Computed values

- Al2Cu3 (space group P-3m1): DFT-r2SCAN net magnetization 0.0 μB/atom